Computed values

trigonal Zn7MgO8 (P3m1, no. 156) / perturbation theory (r²SCAN) / ε∞ (AMSET input) 4.1
chalcopyrite GaAgTe2 / perturbation theory (r²SCAN) / ε∞ (AMSET input) 9.9
rhombohedral SnP2Se6 (R3, no. 146) / perturbation theory (r²SCAN) / ε∞ (AMSET input) 8.2
orthorhombic Zn3TeS2 (Fdd2, no. 43) / perturbation theory (r²SCAN) / ε∞ (AMSET input) 6.3
Cu2CdGeSe3S (Cm) / perturbation theory (r²SCAN) / ε∞ (AMSET input) 10.8
monoclinic Cd2Si2SbAs3 (C2, no. 5) / perturbation theory (r²SCAN) / ε∞ (AMSET input) 12.5
orthorhombic Y2Se2S (Immm, no. 71) / perturbation theory (r²SCAN) / ε∞ (AMSET input) 6.1
triclinic FeSi4P4 (P1, no. 1) / perturbation theory (r²SCAN) / ε∞ (AMSET input) 14.7